Computed values

r2SCAN+rVV10 predicts that a gain peak (mostly the Si-H stretch of SiH bonded to three Si) in the infrared difference spectrum (after less before, reacting groups only, field normal to the surface, 20 cm-1 line width) of the step SiH3CH3(g) → SiH2CH3* + H* (at the two atoms of one dimer (bare Si and bare Si)) on Si(001)-2×1 surface without adsorbates (2.4 nm² surface cell) (remark: not checked against measurements; the product may have lower forms) has an infrared intensity gained (per cell, as that of one line of the same height) of 11 km/mol.

r2SCAN+rVV10 gives a gain peak (mostly the C-C stretch of CH bonded to two C and Ru) in the infrared difference spectrum (after less before, reacting groups only, field normal to the surface, 20 cm-1 line width) of the step Ru(EtCp)2 → C14H17Ru* + H* (Ru(EtCp)2 dissociates at a C-H bond of an ethyl's CH3) on bare Ir(111) (1.0 nm² cell) (remark: not checked against measurements; the product may have lower forms) an infrared intensity gained (per cell, as that of one line of the same height) of 3.7 km/mol.

r2SCAN+rVV10 gives a gain peak (mostly the O-H stretch of hydrogen-bonded OH bonded to Si; the higher in wavenumber of 2 such) in the infrared difference spectrum (after less before, reacting groups only, field normal to the surface, 20 cm-1 line width) of the step O-H* + SiMe3(OEt) → O-SiMe2(OEt)* + CH4 on α-cristobalite SiO2(101) with 4.9 single silanols per nm² (1.6 nm² cell) (remark: not checked against measurements; the product may have lower forms) an infrared intensity gained (per cell, as that of one line of the same height) of 200 km/mol.

r2SCAN+rVV10 gives a gain peak (mostly the wag of NH2 bonded to two Si) in the infrared difference spectrum (after less before, reacting groups only, field normal to the surface, 20 cm-1 line width) of the step N-H* + MoCl5 → N-MoCl4* + HCl on β-Si3N4(0001) with 6.0 NH2/nm² and 6.0 NH/nm² (1.5 nm² surface cell) (remark: not checked against measurements; other bonds also changed, which the equation doesn't show; the product may have lower forms) an infrared intensity gained (per cell, as that of one line of the same height) of 21 km/mol.